{"formula": "GaMe3 adsorbed on GaN(10-10), with one NH2 on each top Ga and one H on each top N", "case": "1.01 intact molecules per nm²", "xc": "r²SCAN+rVV10", "Q_Bader(adsorbate), net [e]": -0.11, "vacuum energy level shift on adsorption [eV]": 0.87}
{"formula": "CH₂CNCH adsorbed on the Co/Si termination of CoSi₂(110)", "xc": "rev-vdW-DF2", "adsorbate net charge from Bader charge analysis [e]": -2.12, "work function shift on adsorption at 1 adsorbate per 1.21 nm² [eV]": -0.30, "highest unscaled harmonic adsorbate frequency ω_max [cm-1]": 3092}
{"formula": "atomic H on Si-terminated tetragonal MoSi₂(112) with 6.5 CH₃ per nm² preadsorbed", "case": "in-plane cell area 1.24 nm²", "xc": "rev-vdW-DF2", "remark": "the surface itself rearranges; an adsorbed state may be short-lived; the layer has a lower arrangement that the search missed; may include a further rebuilding of the surface", "adsorbate net charge from Bader charge analysis [e]": -0.32, "change in work function due to adsorption [eV]": -0.03, "highest unscaled harmonic adsorbate frequency ω_max [cm-1]": 1786}
{"formula": "SiH₃ on Mo₃Si(110) with Si termination and an Cl precoverage of 4.4 per nm²", "case": "in-plane cell area 1.35 nm²", "xc": "rev-vdW-DF2", "adsorbate net charge from Bader charge analysis [e]": -0.31, "change in work function due to adsorption [eV]": -0.24, "highest unscaled harmonic adsorbate frequency ω_max [cm-1]": 2186}
{"formula": "SiH₂I₂ adsorption on Si₀.₅Ge₀.₅(100), each dimer OH-terminated at Si and H-terminated at Ge, in an alternating (zigzag) arrangement along the row", "case": "0.82 intact molecules per nm²", "xc": "r²SCAN+rVV10", "remark": "one random arrangement of the alloy; at best metastable, as a reacted form is lower in r2SCAN+rVV10", "Q_Bader(adsorbate), net [e]": 0.03, "vacuum energy level shift on adsorption [eV]": 0.09}
{"formula": "Rh(100) with adsorbed BH", "xc": "rev-vdW-DF2", "remark": "some starts fell apart, so it may be short-lived", "adsorbate net charge from Bader charge analysis [e]": 0.11, "work function shift on adsorption at 1 adsorbate per 1.16 nm² [eV]": 0.02, "highest unscaled harmonic adsorbate frequency ω_max [cm-1]": 1624}
{"formula": "adsorbed CH on CoAl(110) (mixed Al/Co termination, Al(CH₃) precoverage 3.3 nm⁻²)", "case": "in-plane cell area 0.91 nm²", "xc": "rev-vdW-DF2", "adsorbate net charge from Bader charge analysis [e]": -0.89, "change in work function due to adsorption [eV]": -0.11, "highest unscaled harmonic adsorbate frequency ω_max [cm-1]": 2948}
{"formula": "cyclo-CCHCHCHCH adsorption structure on Pt(111)", "xc": "rev-vdW-DF2", "adsorbate net charge from Bader charge analysis [e]": 0.02, "work function shift on adsorption at 1 adsorbate per 1.29 nm² [eV]": -0.88, "highest unscaled harmonic adsorbate frequency ω_max [cm-1]": 3108}
{"formula": "acetylacetone (enol) adsorbed on fluorinated MgO(111), with 13.1 bridging F per nm²", "case": "1.09 intact molecules per nm²", "xc": "r²SCAN+rVV10", "Q_Bader(adsorbate), net [e]": 0.02, "vacuum energy level shift on adsorption [eV]": -0.25}
{"formula": "SiH₃SiHSiH₃ adsorbed on Co/Si-terminated CoSi(100) precovered with 1.9 (EtCp) per nm²", "case": "in-plane cell area 1.56 nm²", "xc": "rev-vdW-DF2", "adsorbate net charge from Bader charge analysis [e]": -0.06, "change in work function due to adsorption [eV]": 0.20, "highest unscaled harmonic adsorbate frequency ω_max [cm-1]": 2124}
{"formula": "I_ad on the Si-terminated NbSi₂(101̄2) slab already carrying 11.7 O adatoms per nm²", "case": "in-plane cell area 1.53 nm²", "xc": "rev-vdW-DF2", "remark": "the surface itself rearranges; the layer rearranges into a higher form than its reference, and a lower one may exist; the layer has a lower arrangement that the search missed; may include a further rebuilding of the surface", "adsorbate net charge from Bader charge analysis [e]": -0.30, "change in work function due to adsorption [eV]": -0.10, "highest unscaled harmonic adsorbate frequency ω_max [cm-1]": 113}
{"formula": "Si₂H₆ on a fluorinated bixbyite In₂O₃(111) slab with 3.4 F in bridging sites per nm²", "case": "0.56 intact molecules per nm²", "xc": "r²SCAN+rVV10", "remark": "at best metastable, as a reacted form is lower in r2SCAN+rVV10; a bond of the surface opens; some Bader basins are ill defined", "Q_Bader(adsorbate), net [e]": 0.27}
{"formula": "HCOO on the hfac-covered Ir(211) surface (1.6 hfac nm⁻²)", "case": "1.82 nm² cell, hfac: hexafluoroacetylacetonate", "xc": "rev-vdW-DF2", "adsorbate net charge from Bader charge analysis [e]": -0.46, "change in work function due to adsorption [eV]": -0.25, "highest unscaled harmonic adsorbate frequency ω_max [cm-1]": 2999}
{"formula": "InMe3 adsorbed on α-cristobalite SiO2(101) with 4.9 Si-H per nm²", "case": "coverage 0.61 per nm², intact", "xc": "r²SCAN+rVV10", "Q_Bader(adsorbate), net [e]": -0.01, "vacuum energy level shift on adsorption [eV]": 0.13}
{"formula": "COOH adsorbed on the Hf/N termination of HfN(100)", "xc": "rev-vdW-DF2", "adsorbate net charge from Bader charge analysis [e]": -0.78, "work function shift on adsorption at 1 adsorbate per 1.03 nm² [eV]": 0.08, "highest unscaled harmonic adsorbate frequency ω_max [cm-1]": 3432}
{"formula": "Si₂H₆ adsorbed on Mo(321) with a precoverage of 3.0 (CH₃)₃CN nm⁻²", "case": "in-plane cell area 1.67 nm²", "xc": "rev-vdW-DF2", "remark": "an adsorbed state may be short-lived; only a state on top of the layer, and a chemisorbed one may have been missed; it may split as it lands; the layer has a lower arrangement that the search missed", "adsorbate net charge from Bader charge analysis [e]": 0.00, "change in work function due to adsorption [eV]": 0.05, "highest unscaled harmonic adsorbate frequency ω_max [cm-1]": 2161}
{"formula": "adsorption structure of CF₃ on bare, non-hydroxylated m-ZrO₂(1̄11)", "case": "0.75 intact molecules per nm²", "xc": "r²SCAN+rVV10", "remark": "at best metastable, as a reacted form is lower in r2SCAN+rVV10", "Q_Bader(adsorbate), net [e]": 0.51, "vacuum energy level shift on adsorption [eV]": 0.12, "adsorbate spin magnetic moment from Hirshfeld partitioning (absolute value) [Bohr magnetons]": 0.00}
{"formula": "Al(dmap) adsorbed on Al/Ni-terminated NiAl(110) precovered with 3.2 Al(CH3) per nm²", "case": "0.94 nm² cell, dmap: 1-dimethylamino-2-propoxide", "xc": "rev-vdW-DF2", "adsorbate net charge from Bader charge analysis [e]": 0.66, "change in work function due to adsorption [eV]": -1.33, "highest unscaled harmonic adsorbate frequency ω_max [cm-1]": 3049}
{"formula": "Zr(C2H5)CpCl2 adsorbed on Al-terminated D023-ZrAl3(110)", "xc": "rev-vdW-DF2", "remark": "a bond is so stretched that an adsorbate may be little more than its pieces", "adsorbate net charge from Bader charge analysis [e]": -1.17, "work function shift on adsorption at 1 adsorbate per 2.45 nm² [eV]": -0.28, "highest unscaled harmonic adsorbate frequency ω_max [cm-1]": 3168}
{"formula": "CH₃CH₂CH₂ on the θ-CuAl₂(101) surface terminated by Al and Cu", "xc": "rev-vdW-DF2", "adsorbate net charge from Bader charge analysis [e]": -0.67, "work function shift on adsorption at 1 adsorbate per 1.41 nm² [eV]": -0.15, "highest unscaled harmonic adsorbate frequency ω_max [cm-1]": 3004}
{"formula": "SiH₃ on CO-covered, Si-terminated NiSi₂(111) (CO coverage 7.8 nm⁻²)", "case": "in-plane cell area 1.15 nm²", "xc": "rev-vdW-DF2", "remark": "the layer has a lower arrangement that the search missed; the layer is metastable", "adsorbate net charge from Bader charge analysis [e]": 0.16, "change in work function due to adsorption [eV]": 0.05, "highest unscaled harmonic adsorbate frequency ω_max [cm-1]": 2182}
{"formula": "CHNH₂ on Si-terminated Mo₅Si₃(110)", "xc": "rev-vdW-DF2", "adsorbate net charge from Bader charge analysis [e]": -1.20, "work function shift on adsorption at 1 adsorbate per 1.01 nm² [eV]": -0.78, "highest unscaled harmonic adsorbate frequency ω_max [cm-1]": 3381}
{"formula": "WF6 adsorbed on bare monoclinic WO3(001)", "case": "coverage 0.92 per nm², intact", "xc": "r²SCAN+rVV10", "Q_Bader(adsorbate), net [e]": 0.00, "vacuum energy level shift on adsorption [eV]": -0.54}
{"formula": "CHC(CH)O adsorbed on the Al/Ru termination of RuAl(110)", "xc": "rev-vdW-DF2", "adsorbate net charge from Bader charge analysis [e]": -1.35, "work function shift on adsorption at 1 adsorbate per 1.01 nm² [eV]": 0.54, "highest unscaled harmonic adsorbate frequency ω_max [cm-1]": 2933}